- a parallel bilayer of InSe in AbbA AbbA stacking, under a vertical pressure of 0.5 GPa, sites lettered from the bottom, anions in capitals: rev-vdW-DF2 (remark: not checked against measurements; sensitive to the choice of valence shells) energy (enthalpy) relative to AbbA BccB stacking 122.78 meV per unit cell, interlayer spacing between the facing atomic planes 3.657 Å